Q: What does rev-vdW-DF2 give for the band of the antisymmetric Si-Cl stretch of Cl bonded to Hf and Si (one mode per cell) at the reacting site after the step O-H* + Si(nPr)Cl3 → O-Si(nPr)Cl2* + HCl on OH-covered monoclinic HfO₂(-111) (2.3 terminal OH nm⁻², 2.3 bridging OH nm⁻²) (computational cell 1.3 nm² in area) (remark: not checked against measurements; the product may have lower forms)?
A: The infrared intensity (per cell, field normal to the surface) is 3.7 km/mol.

Q: What does RPBE ΔSCF on r²SCAN+rVV10 geometries give for a surface Ta atom (bonded to 3 N and H, and to C of the adsorbate; level with the adsorbate-free surface's top heavy atom; one of 2 alike) beside reacted SiMe3Cl (split into C2H6Si (on Ta), CH3 (on Ta) and Cl (on Ta)) on bare θ-TaN(0001), ending in Ta (coverage 1.12 per nm²) (remark: its lab check passed, but had no case like this; the surface is metastable, as it has a lower form; its calibration, in a metal, may not carry over; other products may be lower)?
A: The core-level Ta 4f7/2 binding energy (from the Fermi level, calibrated to one measured line) is 22.64 eV.